Within HISS, hydrogen interstitial defect in a-In-Zn-O, In/Zn = 1/2 (mean over sites) (remark: a learned potential made the glass; leaves out levels buried in the valence band, so may be too shallow; some of its traps are shallow in r2SCAN, and may ionise in a larger cell) is found to have a Kohn-Sham eigenvalue of the occupied H state minus E_CBM (q = -1) of -2.37 eV.